Calculated properties

rev-vdW-DF2 predicts that an ordered monolayer of the thiol C10H5F17S (R-SH → RS* + H*, R = 1H,1H,2H,2H-perfluorodecyl, H* on a surface anion) on clean rutile SnO2(110) slab (packing density 1.86 molecules/nm², 2 per supercell) (remark: not checked against measurements; sensitive to the slab's thickness) has a SAM formation energy per molecule vs the unfunctionalized surface and gas-phase precursor (negative if exothermic) of -2.64 eV and a reaction energy per unit area relative to the uncoated surface and gas-phase molecules (negative = favorable) of -4.9 eV/nm².
r²SCAN+rVV10 on rev-vdW-DF2 geometries predicts that an ordered monolayer of the thiol C12H10S (R-SH → RS* + ½ H2, R = biphenyl-4-yl) on bare Ir(111) (5.24 molecules per nm², 2 per cell) (remark: not checked against measurements; a thicker slab probably binds a little more strongly) has a SAM formation energy per molecule vs the unfunctionalized surface and gas-phase precursor (negative if exothermic) of -2.18 eV.